Simulation summary

Calculations on Ca3Cu2O4Cl2 (I4/mmm) with r²SCAN yield a m* of holes parallel to the (001) plane of 0.34 m₀.
With r²SCAN, we obtain for monoclinic CuMo2O8Sb (C2/c) an effective hole mass along a direction tilted 3° from the normal to the a–b plane of 6.1 m₀, a hole effective mass along [010] of 6.5 m₀ and a hole effective mass at 3 degrees from the crystallographic a direction of 11 m₀.
Calculations on CrRuF6 (R-3) with r²SCAN+U yield a m* of holes parallel to the (001) plane of 9.6 m₀ and a mh* along c of 4.4 m₀.
With r²SCAN, we obtain for monoclinic Cu3F12K2Pd (C2) a hole mass mh at 21 degrees from [101] of 16 m₀.
With r²SCAN+U, we obtain for monoclinic Co2CuLi2O6 (C2/m) a hole effective mass along [010] of 4.2 m₀, a hole mass mh at 11 degrees from [101] of 5.9 m₀ and a hole mass mh at 13 degrees from [10−1] of 16 m₀.
With r²SCAN+U+rVV10, we obtain for monoclinic Cl8Fe2PdTl (C2/m) a hole effective mass along [010] of 0.94 m₀ and a hole effective mass along the a axis of 3.7 m₀.
Calculations on monoclinic K2Se6Tc3 (C2/c) with r²SCAN yield a hole effective mass along [010] of 0.73 m₀ and a mh* along c of 5.5 m₀.
Calculations on monoclinic Cs2F4O2U (C2/m) with r²SCAN yield an effective mass of holes in the [101] direction of 8.5 m₀ and a hole effective mass along [010] of 28 m₀.
Calculations on monoclinic AgAmBr6Rb2 (C2/m) with r²SCAN+rVV10 yield a hole effective mass along [010] of 0.63 m₀, a hole effective mass at 2° from the c axis of 0.90 m₀ and a mh at 2° to the (100) plane normal of 5.7 m₀.
Calculations on orthorhombic AgInTe2 (silver indium telluride) (Pna2_1) with r²SCAN+rVV10 yield a hole effective mass along the a axis of 0.39 m₀, a hole effective mass along [010] of 0.89 m₀ and a mh* along c of 1.1 m₀.
With r²SCAN+rVV10, we obtain for monoclinic CsI4Na2Rb (P2/m) a hole mass mh at 3 degrees from [101] of 2.1 m₀, a hole effective mass along [010] of 3.1 m₀ and a hole mass mh at 6 degrees from [10−1] of 3.5 m₀.
With r²SCAN+rVV10, we obtain for triclinic C40H24S2 (P-1) a hole effective mass mh* at 3° from [010] of 0.65 m₀ and a hole effective mass at 22 degrees from the crystallographic a direction of 29 m₀.
With r²SCAN+U, we obtain for orthorhombic MnO6Y3 (Cmc2_1) a hole effective mass along the a axis of 4.7 m₀, a hole effective mass along [010] of 8.3 m₀ and a mh* along c of 16 m₀.
Calculations on Li4GeIrO6 (C2) with r²SCAN yield a hole effective mass at 8 degrees from the crystallographic a direction of 1.9 m₀, an effective hole mass along a direction tilted 8° from the normal to the a–b plane of 5.9 m₀ and a hole effective mass along [010] of 6.3 m₀.
Calculations on C10H8Hg2N6S4 (C2/c) with r²SCAN+rVV10 yield a hole effective mass along [010] of 4.5 m₀, a hole effective mass at 17 degrees from the crystallographic a direction of 6.6 m₀ and an effective hole mass along a direction tilted 17° from the normal to the a–b plane of 14 m₀.
With r²SCAN+rVV10, we obtain for orthorhombic BaHgSb2Sr (Cmc2_1) a hole effective mass along the a axis of 0.17 m₀, a hole effective mass along [010] of 0.43 m₀ and a mh* along c of 0.54 m₀.
With r²SCAN+rVV10, we obtain for C14H8Cl2 (P-1) a mh at 27° to the (100) plane normal of 2.3 m₀, a hole mass mh at 5 degrees from [1−10] of 4.1 m₀ and an effective hole mass along a direction tilted 4° from the normal to the a–b plane of 14 m₀.
Calculations on monoclinic CoF4FrO2Ta (C2) with r²SCAN+U yield an effective mass of holes normal to the (100) plane of 5.3 m₀.
Calculations on Sr2TaO3N (Immm) with r²SCAN yield a hole effective mass along [010] of 0.15 m₀, a hole effective mass along the a axis of 1.2 m₀ and a mh* along c of 15 m₀.
With r²SCAN, we obtain for triclinic F8IrLi2Sr (P-1) a hole effective mass at 15° from the c axis of 24 m₀ and a mh at 15° to the (100) plane normal of 30 m₀.
With r²SCAN+U, we obtain for trigonal F6MgNi2 (P-31m) a m* of holes parallel to the (001) plane of 20 m₀.
Calculations on monoclinic AsClF6Hg (C2) with r²SCAN yield a mh* along c of 2.0 m₀.
Calculations on orthorhombic Cu2GeHgS2Se2 (Fmm2) with r²SCAN yield a hole effective mass along the a axis of 0.81 m₀, a mh* along c of 0.98 m₀ and a hole effective mass along [010] of 1.1 m₀.
Calculations on C20H19Br (Pc) with r²SCAN+rVV10 yield an effective hole mass along a direction tilted 14° from the normal to the a–b plane of 10 m₀, a hole effective mass along [010] of 21 m₀ and a hole effective mass at 14 degrees from the crystallographic a direction of 35 m₀.
With r²SCAN+rVV10, we obtain for monoclinic C7H6N2S (P2_1/m) a hole mass mh at 3 degrees from [10−1] of 2.6 m₀, a hole mass mh at 25 degrees from [101] of 9.6 m₀ and a hole effective mass along [010] of 12 m₀.
With r²SCAN+rVV10, we obtain for orthorhombic Ba2Cl3H (Ibam) a hole effective mass along the a axis of 2.3 m₀, a mh* along c of 8.8 m₀ and a hole effective mass along [010] of 32 m₀.
With r²SCAN+rVV10, we obtain for monoclinic AgBr8K3Tl3 (C2/m) an effective hole mass along a direction tilted 14° from the normal to the a–b plane of 0.96 m₀, a hole effective mass at 14 degrees from the crystallographic a direction of 3.9 m₀ and a hole effective mass along [010] of 4.4 m₀.
Calculations on trigonal Ba3CdO9Sb2 (P-3m1) with r²SCAN yield a m* of holes parallel to the (001) plane of 1.9 m₀ and a mh* along c of 4.6 m₀.
Calculations on AgAuCl2 (C2/m) with r²SCAN+rVV10 yield a hole effective mass along [010] of 0.70 m₀, a hole effective mass at 11° from the c axis of 1.7 m₀ and a mh at 11° to the (100) plane normal of 2.5 m₀.
With r²SCAN+rVV10, we obtain for triclinic NbO5Se (P1) a hole mass mh at 14 degrees from [111] of 1.6 m₀, an effective hole mass along a direction tilted 17° from the normal to the a–b plane of 5.5 m₀ and a hole mass mh at 2 degrees from [1−10] of 13 m₀.
Calculations on Rb2US2Br2 (I4/mmm) with r²SCAN+rVV10 yield a m* of holes parallel to the (001) plane of 4.5 m₀ and a mh* along c of 30 m₀.
Calculations on monoclinic AgCuF6Fe (C2/c) with r²SCAN+U yield a hole mass mh at 10 degrees from [10−1] of 6.5 m₀, a hole effective mass along [010] of 29 m₀ and a hole mass mh at 23 degrees from [101] of 33 m₀.